PBEsol predicts that ordered CdSe0.5Te0.5 [R3m] (ε_biax = -1.5% in the (0001) plane) has a unit-cell parameter a of 4.384 angstrom, a c-axis length of 22.08 angstrom, a crystallographic density Dx of 5.847 g cm⁻³, an average nearest-neighbor distance of 2.669 angstrom, a shortest Te–neighbor distance in the first coordination shell of 2.761 angstrom and a maximum distance from Te to its first-shell neighbors of 2.804 angstrom.

PBE+U gives Ga2Fe6EuGe4 [P6/mmm] a unit-cell parameter a of 5.078 angstrom and a c-axis length of 8.340 angstrom.

PBEsol predicts that Al4CuAu [I422] has a unit-cell parameter a of 6.153 angstrom, a c-axis length of 5.067 angstrom, a crystallographic density Dx of 6.379 g cm⁻³, an average nearest-neighbor distance of 2.614 angstrom, a shortest Al–neighbor distance in the first coordination shell of 2.655 angstrom and a maximum distance from Al to its first-shell neighbors of 2.662 angstrom.

PBEsol predicts that FeNiB2 [Imma] (+4.5% biaxial strain in the (001) plane) has a unit-cell parameter a of 3.036 angstrom, a lattice parameter b of 3.075 angstrom, a c-axis length of 14.08 angstrom, a crystallographic density Dx of 6.878 g cm⁻³, an average nearest-neighbor distance of 1.923 angstrom and a shortest B–neighbor distance in the first coordination shell of 1.808 angstrom.